DFT results

formula  case  method  remark  core-level C 1s binding-energy shift (relative to C bonded to 3 C and Ru in gaseous Ru(EtCp)(dmpd), 1.42, 1.43, 1.50 and 2.23 Å from its heavy neighbours) [eV]
dehydrated amorphous SiO2 with strained, exposed Si sites and 1.4 free OH/nm²  C atom (bonded to 3 C and Ru; one of 3 alike) of intact adsorbed (2,4-dimethylpentadienyl)(ethylcyclopentadienyl)ruthenium, coverage 0.69 per nm²  PBEsol ΔSCF on r2SCAN+rVV10 geometries  not checked against measurements; one small patch, and a learned potential made the glass; the surface is metastable, as it has a lower form  1.72